Calculated properties

Li5Ca3Zn2 (P4/mbm) was studied in r2SCAN, where its volume equals 24.5 Å³/atom.
Mg5SeS4 (R-3m) (temperature: 300) was studied in r2SCAN, where its lattice thermal conductivity along c at 300 K by the Boltzmann equation in r2SCAN equals 4.88 W/(m K).
Within r2SCAN, BaZnTe2O7(010) surface (Ama2) is found to have a surface energy of 0.54 J/m2.
Within r2SCAN, Y2Ge3 (Immm) is found to have a root-mean-square Fermi velocity of 6.22 10⁵ m/s, a plasma frequency along a of 3.14 eV, a plasma frequency along b of 4.87 eV and a plasma frequency along c of 3.13 eV.